DFT results

titanium orthosilicate (TiSiO4) (Cmmm), +1.5% biaxial strain in the (001) plane, other dimensions held / HSEsol / calculated lowest direct band-gap energy E_dir: 2.587 eV
Li2GeMoO6 (R-3), at 8 GPa / HSE06@PBE / calculated lowest direct band-gap energy E_dir: 4.413 eV
In2AlGaO6 (R3) / PBE0@PBE / calculated lowest direct band-gap energy E_dir: 4.245 eV
rock-salt CaSe (Fm-3m) / DFT-r2SCAN / calculated lowest direct band-gap energy E_dir: 3.462 eV; vs lab value: smallest direct gap 4.9 eV (NaCl type, single crystal, 2 K, direct gap at X point)